DFT results

Cr(110) deposited on N-ended TaN(11−21) (ε-TaN type) by r2SCAN+rVV10 -> work of separation 3.66 J/m^2, adhesion energy Wad (capped at twice the metal's surface energy) 3.66 J/m^2, contact angle 80.4 °, interface spacing 0.920 Å
Pd2Si(11-21) (P-62m)/Pt(111) (Fm-3m) stack by r2SCAN+rVV10 -> work of separation 3.91 J/m^2, shortest nearest-neighbour distance across the interface 2.34 Å, Φ(Pd2Si) − Φ(Pt) -0.770 eV
Sr2TiO4(110) (I4/mmm)/Al2O3(01-12) (R-3c) stack by r2SCAN+rVV10 -> work of separation 1.74 J/m^2, shortest nearest-neighbour distance across the interface 1.81 Å, dipole potential step across the interface -1.06 eV
Gd2BiO2(101) (I4/mmm)/CaZn2As2(0001) (P-3m1) stack by r2SCAN+rVV10 -> shortest nearest-neighbour distance across the interface 2.00 Å, dipole potential step across the interface -1.78 eV
Fe3Al2Si4(010) (Cmcm)/Ti3B4(001) (Immm) stack by r2SCAN+rVV10 -> work of separation 3.03 J/m^2, shortest nearest-neighbour distance across the interface 2.03 Å, Φ(Fe3Al2Si4) − Φ(Ti3B4) 0.198 eV
orthorhombic Cu5Au (Cmmm) by r2SCAN meta-GGA -> K0 161 GPa
C2/m Pt3Si(110) on P63/mmc Ru(10-11), fit 2 by r2SCAN+rVV10 -> work of separation 4.82 J/m^2, shortest nearest-neighbour distance across the interface 2.51 Å, Φ(Pt3Si) − Φ(Ru) 0.439 eV
Sc5Si3/Si(100) stack by r2SCAN meta-GGA -> γ_int 0.861 J/m^2